crystal; space group; case; functional; remark; result
hydroxylated m-ZrO2(-111) at a bridging OH coverage of 4.5 nm⁻²; -; "surface O atom (bonded to 2 Zr, and to O of the adsorbate; 0.3 Å below the adsorbate-free surface's top heavy atom) beside adsorbed atomic O, adsorption density 0.75 nm⁻²"; r²SCAN on r²SCAN+rVV10 geometries; "a bond of the surface opens; less sure, as electrons probably drifted into a level that the hole pulls down"; Bader charge of O (with the core hole, counting its charge) -0.38 e
alpha-Ge; -; vacancy–S defect pair (Va_{Ge}–S_{Ge}), at the measured lattice, charge +1, spin 1/2, about Cs symmetry, nucleus: Ge with 3 Ge at 2.47 to 2.54 Å, 3.52 Å from the atom with the most spin, mean of 2 alike; DD-PBE0 on HSE06 geometries; "probably depends on the cell's size; sensitive to the k-mesh; the isotropic part lacks core polarization"; "isotropic ⁷³Ge hyperfine coupling a -31.3 MHz; axial ⁷³Ge hyperfine coupling b (A∥ = a + 2b) -1.84 MHz"
zinc-blende ZnS; -; interstitial H (H_{i}), net magnetization 1 μB (q = 0), 0 μB (q = -1); r2SCAN meta-GGA; "one charge is never the lowest (negative U); such barriers missed their lab check, and real ones can be far lower"; "classical capture barrier from the configuration-coordinate curves (electron capture at charge 0) 0.18 eV; Marcus capture barrier (electron capture at charge 0) 0.12 eV; Marcus capture barrier (hole capture at charge -1) 0.05 eV"
cubic Ir; Fm-3m; [001] step on the (110) surface, Ir atom coordinated by 9 atoms within 3.25 Å, non-reconstructed (430) vicinal with single-height steps separating terraces of width 9.5 Å; DFT (PBEsol); -; "outward displacement from the bulk site (normal to the vicinal surface) -0.05 Å; mean change in its bond lengths from the bulk -0.9 %; centre of its occupied d states (relative to the Fermi level) -3.21 eV"
HfO2/SiO2 gate stack on Si0.75Ge0.25(001) biaxially strained to Si; -; "added Br atom (bonded to 1 Si at 2.23 Å; 1.5 Å into the amorphous SiO2 from the Si0.75Ge0.25/SiO2 interface at the channel's lower face) at a Si dangling bond (backed by two Ge and one O) with added Br (charge 0; 0.6 Å into the amorphous SiO2 from the Si0.75Ge0.25/SiO2 interface at the channel's lower face) in a stack"; HSE06 ΔSCF; "atoms' shifts narrowly missed their lab check; one small model of the interface; the alloy is an ordered stand-in"; core-level Br 3d5/2 binding energy (from the valence band maximum of Si0.75Ge0.25, calibrated to one measured line) 69.16 eV
HfZrO4; Pc; Sr–Mg defect pair (Sr_{Hf}–Mg_{Hf}), polar orthorhombic phase, Hf and Zr in alternate (001) planes, charge -1, spin 1/2, about C1 symmetry, nucleus: Zr with 7 O at 2.04 to 2.50 Å, 3.46 Å from the atom with the most spin; r²SCAN on HSE06 geometries; "this charge is never the stable one; the isotropic part is numerically unsure by about 3 MHz; the isotropic part lacks core polarization; in a test radical the isotropic part was over 25% off the all-electron value"; isotropic ⁹¹Zr hyperfine coupling a 5.02 MHz
gaseous ZrF4(CO); -; name: carbonyltetrafluorozirconium; CCSD(T)//ωB97X-D3(BJ); "not checked against measurements; DFT may falsely share the charge between the ion's pieces"; adiabatic ionization energy (the cation is in loosely held pieces) 12.34 eV
gas-phase protolysis MoH2Cp2 + H2O2 → MoH(OOH)Cp2 + H2; -; -; PBE0-D3(BJ)//ωB97X-D3(BJ); the same calculation in ωB97M-V missed its lab check on transition metals' reaction enthalpies; reaction enthalpy at 298 K 3.3 kJ/mol
gaseous InMe2I; -; name: iododimethylindium; G0W0@ωB97X-D3(BJ)//ωB97X-D3(BJ); not checked against measurements; "binding energy of occupied level 2 (counted from the highest, with levels of like energy grouped) 9.4 eV; binding energy of occupied level 3 (counted from the highest, with levels of like energy grouped) 9.9 eV; binding energy of occupied level 4 (counted from the highest, with levels of like energy grouped) 10.3 eV; binding energy of occupied level 5 (counted from the highest, with levels of like energy grouped) 13.4 eV; binding energy of occupied level 6 (counted from the highest, with levels of like energy grouped) 14.3 eV; binding energy of occupied level 7 (counted from the highest, with levels of like energy grouped) 20.2 eV"
bare α-Al2O3(1-102) slab; -; ordered monolayer of the carboxylic acid C19H38O2 (R-COOH → RCOO* + H*, R = octadecyl, H* on a surface anion); BEEF-vdW on rev-vdW-DF2 geometries; this kind of calculation missed its lab check; packing density with the lowest energy per molecule (out of 2.74 and 4.11) 4.11 molecules/nm²
isolated Co adatom on Ta(110) whose top layer contains Au at a fraction of 1/4; -; -; RPBE; "the same calculation in r2SCAN+rVV10 missed its lab check on metal adatoms; the added element's arrangement is assumed"; adsorption energy from the free atom (negative if bound) -3.944 eV
monoclinic Ga2O3; -; Mo on the Ga site (Mo_{Ga}), Ga site type: 6 × O at mean 2.00 Å, spin polarization 1 μB at q = +2 and 2 μB at q = +1; DD-r²SCAN; -; "mass-weighted displacement ΔQ between the charge states (+2/+1) 1.85 amu^½ Å; largest displacement of an atom between the charge states (+2/+1) 0.13 Å"